First-principles data

Task: estimate the r2SCAN on HSE06 geometries result for Si on Zr's site next to Ti on Zr's site in monoclinic ZrO2 (P21/c) (charge -1, spin 1/2, about C1 symmetry, nucleus: Ti with 7 O at 2.01 to 2.37 Å and 1 Si at 2.84 Å, part of the defect and with the most spin) (remark: transition-metal guests' couplings missed their lab check; the orbital term is left out, and may be large; in a test radical the isotropic part was over 25% off the all-electron value).
Answer: A_dip(⁴⁷Ti) (A∥ = A_iso + 2A_dip) 15.4 MHz

Task: estimate the hybrid DFT (HSE06) result for palladium incorporated on the titanium sublattice (PdTi) in rutile (TiO2) (charge -2, spin 1, about D2h symmetry, nucleus: Ti with 6 O at 1.86 to 2.00 Å, 3.57 Å from the atom with the most spin, mean of 4 alike) (remark: hardly checked against measurements for such a metal; the orbital term is left out, and may be large).
Answer: A_dip(⁴⁷Ti) (A∥ = A_iso + 2A_dip) 0.28 MHz

Task: estimate the hybrid DFT (HSE06) result for oxygen incorporated on the nitrogen sublattice adjacent to titanium incorporated on the aluminum sublattice (ON–TiAl) in AlN (charge -1, spin 3/2, about C1 symmetry, nucleus: Ti with 3 N at 2.06 to 2.21 Å and 1 O at 2.16 Å, part of the defect and with the most spin) (remark: transition-metal guests' couplings missed their lab check; the orbital term is left out, and may be large).
Answer: A_dip(⁴⁷Ti) (A∥ = A_iso + 2A_dip) -2.04 MHz

Q: What does hybrid DFT (HSE06) give for F on O's site next to Ti on Hf's site in HfSiO4 (I41/amd) (charge 0, spin 1/2, about Cs symmetry, nucleus: Ti with 7 O at 2.01 to 2.33 Å, part of the defect and with the most spin) (remark: transition-metal guests' couplings missed their lab check; the orbital term is left out, and may be large)?
A: The A_dip(⁴⁷Ti) (A∥ = A_iso + 2A_dip) is 16.8 MHz.